With HSE12s, we obtain for the (11-20) surface of LaPdCuGa in R3m (6.5 Å film) a WF of 3.41 eV.